Computed values

crystal, space group, system, method, specific surface energy [J m-2]
Au2Se4SnSr, C222_1, (011)-oriented surface, DFT (r2SCAN), 0.20
NiGe2O6, P42/mnm, "(211) surface, no spin", DFT (r2SCAN), 1.44